First-principles data

r2SCAN meta-GGA gives Fe₄CoGa₂ in R3̄m a bulk modulus K of 147 GPa.
r2SCAN meta-GGA gives Nb₅Mo in C2/m a density of 8.84 g cm⁻³, a signed distance to the hull of all other phases (positive above) of 11 meV/atom, a cohesive energy of the solid of 6.34 eV/atom and a N(E_F) of 1.16 per eV per atom.
DD-r²SCANH with spin-orbit coupling predicts that CaLa₄Si₃O₁₃ in P6₃ has a calculated energy band gap of 7.86 eV.
r2SCAN meta-GGA gives an isolated Mg solute atom in HfTa₂N in P4/nmm a Mg solution enthalpy of 0.57 eV, a solution energy of Mg referenced to its chemical potential at saturation of 0.57 eV and a volume change per Mg solute atom of -1.2 Å^3.
r²SCAN with spin-orbit coupling gives LaMgGa in P6̄2m (temperature: 300, doping: 20) an electron conductivity effective mass m*_c (n = 10²⁰ cm⁻³, T = 300 K) of 0.40 m₀ and a p-type conductivity mass at room temperature and a doping level of 10²⁰ cm⁻³ of 0.51 m₀.
r2SCAN meta-GGA gives the (0001) facet of Tm₆CoBi₂ in P6̄2m an E_surf of 1.09 J m-2.
r2SCAN meta-GGA predicts that the (116) facet of Ir₄Zn₃Si in I4/mmm has an E_surf of 2.10 J m-2.
an optimally tuned hybrid (PBE-based, with a spin-orbit correction) gives Ba₂ZnAs₂ in Ibam a calculated direct–fundamental bandgap difference (optimally tuned hybrid functional) of 0.10 eV.